Computed values

| compound | symmetry | system | method | remark | result | experiment |
|---|---|---|---|---|---|---|
| Ca2Rh3Al | R-3m | neutral Rh-on-Al antisite, 24-atom cell | rev-vdW-DF2 | - | electronic density of states near the Fermi level (within about 0.4 eV) 0.723 states/eV per atom | - |
| RhPdAs | - | (10-10) film, about 11 Å thick (on the ordered crystal's own axes), with Cu for the outermost Pd | SOGGA | - | electronic density of states near the Fermi level (within about 0.2 eV) 0.435 states/eV per atom | - |
| MnO | P-62m | - | LDA | - | theoretical band gap E_g 0.00 eV | MnO (Fm-3m): band gap = 3.7 eV |
| MoNiCu2 | P4mm | (110) surface, 9.1 Å film | PBEsol | - | specific surface energy 2.46 J/m² | - |
| CsSnSbBr6 | P312, trigonal | - | PET-OMAD-S (machine-learned potential) | - | elastic stiffness c11 16.14 GPa; elastic stiffness c12 12.80 GPa; elastic stiffness c13 8.91 GPa; elastic stiffness c33 3.85 GPa; elastic stiffness c44 4.27 GPa | - |
| Nb4Sn3 | I4/mmm, tetragonal | v_Sn^{0} center (14-fold site), periodic cell with 35 atoms | AM05 | - | electronic density of states near the Fermi level (within about 0.4 eV) 0.645 states/eV per atom | - |
| CaZn | Pm-3m, cubic | (110) surface, 20.4 Å thick layer | r2SCAN+rVV10 | - | electronic density of states near the Fermi level (within about 0.2 eV) 0.665 states/eV per atom | - |
| ThC | - | (001)-oriented film, roughly 8 Å in thickness, outermost Th sites occupied by Y | PBEsol | - | mean nearest-neighbour (NN) spacing 2.303 Å; thickness between the outermost atoms 4.669 Å; minimum distance d_min from a substitution site to any atom in the rest of the slab 2.335 Å | - |
| Ti3Ni4 | R-3, rhombohedral | Si_Ti center, site fraction 1/12 | HSE06 | - | substitution energy -0.67 eV | - |
| Nb2Co2GaSb | I-42d | (110) surface, 8.2 Å film | r2SCAN | - | mean nearest-neighbour (NN) spacing 2.410 Å; separation of the film's two opposite outermost atomic planes 6.781 Å; shortest interatomic distance 2.352 Å | - |
| AuCu2Al3 | P4/mmm, tetragonal | - | vdW-DF3-opt2 | - | electronic density of states near the Fermi level (within about 0.4 eV) 0.269 states/eV per atom | - |
| Ni2Co4PdPt | Pm, monoclinic | - | r2SCAN | - | electronic density of states near the Fermi level (within about 0.4 eV) 0.839 states/eV per atom; spin polarization around the Fermi energy -67.34 %; maximum local spin moment 1.947 Bohr magnetons | - |
| Ba2HgAsBi | Cmc21, orthorhombic | - | r2SCAN | without LO-TO splitting | top zone-centre optical mode 147 1/cm | - |
| Ta10MoWCo8 | I4/mmm | - | SevenNet-l3i5 (machine-learned potential) | - | heat of formation -0.16 eV per atom | - |
| chalcopyrite CdSnP2 | I-42d | F substituting for P, 1 in 16 | PBEsol | - | substitution energy -1.92 eV | - |
| MgAgAs-type TiPtGe | - | Lu_Ti center, site fraction 1/8 | mBEEF | doubtful: the moment doesn't fit the electron count, so bands are partly filled on this k-mesh | theoretical maximum bandgap in the neighbourhood of the Fermi energy 0.883 eV; theoretical E_LUMO − E_HOMO 0.000 eV | - |